{"formula": "hydroxylated α-quartz SiO2(0001) surface with a geminal silanol density of 9.7 OH/nm²", "case": "etch step (*O)2SiF(OH) + H2O(g) → (*O)SiF(OH)2 + *OH (H2O breaking the Si-O back bond), 1.44 nm² cell", "xc": "HSE06-D3(BJ)//r²SCAN+rVV10", "remark": "r2SCAN+rVV10 missed its lab check on barriers; a higher saddle may lie on the way", "intrinsic activation energy (relative to the adsorbed reactant) [eV]": 1.64, "ΔETS (relative to the separated reactants) [eV]": 1.12, "reverse reaction barrier [eV]": 1.11}